Bi₂OS₂ (space group No. 129), Cuᵢ / the study of a defect (r²SCAN+rVV10, against HSE06's band edges) / defect formation energy at mid-gap under the most favorable growth conditions: 0.15 eV / interstitial formation energy at mid-gap (elemental reference): 0.09 eV
c-BP, V_B / the study of a defect (r²SCAN+rVV10, against HSE06's band edges) / defect formation energy at mid-gap under the most favorable growth conditions: 3.46 eV
Ba2InGaO5 (space group Imma), N on O's site / the study of a defect (r²SCAN+rVV10, against HSE06's band edges) / defect formation energy at mid-gap under the most favorable growth conditions: 2.24 eV
ordered ZnSnSb₁.₅As₀.₅ (space group No. 5), Ag_Zn / the study of a defect (r²SCAN+rVV10, against HSE06's band edges) / defect formation energy at mid-gap under the most favorable growth conditions: 0.64 eV / ΔHf of the defect at EF = E_VBM + Eg/2 on its energetically preferred site, in its most favorable growth limit: 0.64 eV
rhombohedral BiAlO₃, Cuᵢ / the study of a defect (r²SCAN, against HSE06's band edges) / defect formation energy at mid-gap under the most favorable growth conditions: 2.65 eV / formation energy of interstitial Cu at mid-gap, referenced to elemental Cu: 2.65 eV
ordered Mg₀.₂₅Zn₀.₇₅S (space group No. 215), Sb_S / the study of a defect (r²SCAN, against HSE06's band edges) / defect formation energy at mid-gap under the most favorable growth conditions: 1.84 eV
ordered Ga₀.₇₅Al₀.₂₅P (space group No. 121), Pd_Ga / the study of a defect (r²SCAN, against HSE06's band edges) / defect formation energy at mid-gap under the most favorable growth conditions: 2.06 eV / ΔHf of the defect at EF = E_VBM + Eg/2 on its energetically preferred site, in its most favorable growth limit: 2.06 eV
ordered Cd₀.₂Zn₀.₈Te₀.₈Se₀.₂ (space group No. 44), Ag_Zn / the study of a defect (r²SCAN+rVV10, against HSE06's band edges) / defect formation energy at mid-gap under the most favorable growth conditions: 0.11 eV / ΔHf of the defect at EF = E_VBM + Eg/2 on its energetically preferred site, in its most favorable growth limit: 0.11 eV
MgGeAs2 (space group I-42d), Bi on Ge's site / the study of a defect (r²SCAN, against HSE06's band edges) / defect formation energy at mid-gap under the most favorable growth conditions: 1.26 eV
InAl₂P₃ (space group No. 9), Agᵢ / the study of a defect (r²SCAN, against HSE06's band edges) / defect formation energy at mid-gap under the most favorable growth conditions: 1.80 eV / interstitial formation energy at mid-gap (elemental reference): 1.80 eV
Bi4SeS5 (space group C2/m), interstitial Cu / the study of a defect (r²SCAN+rVV10, against HSE06's band edges) / defect formation energy at mid-gap under the most favorable growth conditions: -0.84 eV / interstitial formation energy at mid-gap (elemental reference): -0.84 eV
ordered Sr₀.₇₅Ca₀.₂₅O (space group No. 221), Mnᵢ / the study of a defect (r²SCAN, against HSE06's band edges) / defect formation energy at mid-gap under the most favorable growth conditions: 2.37 eV / interstitial formation energy at mid-gap (elemental reference): 2.37 eV
ordered In₀.₁₂₅Ga₀.₈₇₅Sb (space group No. 216), Clᵢ / the study of a defect (r²SCAN+rVV10, against HSE06's band edges) / defect formation energy at mid-gap under the most favorable growth conditions: 2.54 eV / interstitial formation energy at mid-gap (elemental reference): 0.72 eV
Bi₂Si₂O₇ (space group No. 12), Sᵢ / the study of a defect (r²SCAN, against HSE06's band edges) / defect formation energy at mid-gap under the most favorable growth conditions: 1.80 eV / interstitial formation energy at mid-gap (elemental reference): 1.50 eV
Cu₂ZnSnSe₂S₂ (space group No. 42), Oᵢ / the study of a defect (r²SCAN, against HSE06's band edges) / defect formation energy at mid-gap under the most favorable growth conditions: 2.09 eV / interstitial formation energy at mid-gap (elemental reference): -0.45 eV
ordered In₀.₈₇₅Al₀.₁₂₅As (space group No. 216), Ca_In / the study of a defect (r²SCAN+rVV10, against HSE06's band edges) / defect formation energy at mid-gap under the most favorable growth conditions: 1.72 eV / ΔHf of the defect at EF = E_VBM + Eg/2 on its energetically preferred site, in its most favorable growth limit: 1.72 eV
Zn₃TeSe₂ (space group No. 9), Cu_Zn / the study of a defect (r²SCAN+rVV10, against HSE06's band edges, with one trapped carrier's self-interaction removed) / defect formation energy at mid-gap under the most favorable growth conditions: 0.18 eV / ΔHf of the defect at EF = E_VBM + Eg/2 on its energetically preferred site, in its most favorable growth limit: 0.18 eV
AgPS (space group No. 62), Coᵢ / the study of a defect (r²SCAN, against HSE06's band edges) / defect formation energy at mid-gap under the most favorable growth conditions: 2.70 eV / interstitial formation energy at mid-gap (elemental reference): 0.89 eV
MgIn₂SnAs₄ (space group No. 121), Ni_Sn / the study of a defect (r²SCAN+rVV10, against HSE06's band edges) / defect formation energy at mid-gap under the most favorable growth conditions: 2.45 eV
AgZnInSe₃ (space group No. 8), Agᵢ / the study of a defect (r²SCAN+rVV10, against HSE06's band edges) / defect formation energy at mid-gap under the most favorable growth conditions: 0.93 eV / interstitial formation energy at mid-gap (elemental reference): 0.93 eV
PtSiSb (space group No. 61), Hᵢ / the study of a defect (r²SCAN+rVV10, against HSE06's band edges) / defect formation energy at mid-gap under the most favorable growth conditions: 1.66 eV
Cu₄Mo₅O₁₇ (space group No. 2), N_O / the study of a defect (r²SCAN, against HSE06's band edges) / defect formation energy at mid-gap under the most favorable growth conditions: 2.58 eV
MgSiAsP (space group No. 24), Sᵢ / the study of a defect (r²SCAN, against HSE06's band edges) / defect formation energy at mid-gap under the most favorable growth conditions: 2.88 eV / interstitial formation energy at mid-gap (elemental reference): 0.87 eV
Zn₂GaPN₄ (space group No. 82), Fe_Ga / the study of a defect (r²SCAN, against HSE06's band edges) / defect formation energy at mid-gap under the most favorable growth conditions: 1.28 eV / ΔHf of the defect at EF = E_VBM + Eg/2 on its energetically preferred site, in its most favorable growth limit: 1.28 eV